Crystal  Space group  System  observed  Functional  Calculated energy gap [eV]
Pt5Fe(10-10) surface  No. 189  12.4 Å thick  -  LDA  0.0
EuGe2-type barium disilicide(11-20) surface  -  10.1 Å thick  bulk BaSi2 (orthorhombic BaSi2 type, Pnma): band gap = 1.3 eV (300 K, indirect)  HSE06  0.0
MgZn3SSe3  Cm  -  -  PBEsol  1.6
Zn5Hf4Ca(110) surface  No. 123  4.7 Å thick  -  HSEsol  0.0
Mo2Ti2N3(100) surface  No. 139  6.3 Å thick  -  PBEsol  0.0
ScPtNiGa  P-6m2  (11-20) surface, 4.1 Å film  -  PBEsol  0.0
GaIn2Sr4  -  (10-11) thin film, ca. 14 Å thick, in the ordered crystal's own setting, outermost Sr sites occupied by Ca  -  HSE06  0.0
AlGa4P4Sb(010) surface  No. 8  7.9 Å thick  -  HSE06  1.7
Ca2Ge3O8  No. 12  -  -  HSE06  5.1
strontium peroxide(100) surface  No. 71  14.7 Å thick  -  HSE06  3.4
NbAlC  P4/nmm  (110) surface, 6.6 Å film  -  PBEsol  0.0
V16ON  No. 65  -  -  LDA+U  0.0
Hg4MgTe5(010) surface  No. 160  9.2 Å thick  -  HISS  1.8
Y2Ir6AlB3  P-6m2  -  -  rSCAN  0.0
In3Ir2Ti3(10-10) surface  No. 189  12.6 Å thick  -  BEEF-vdW  0.0
BiSnSr2O6  No. 225  -  -  HSE06  0.0